Calculated properties

At the r2SCAN level, Mg4MnCd3S4Te4 (Cm) shows an electron effective mass of 0.22 m_e.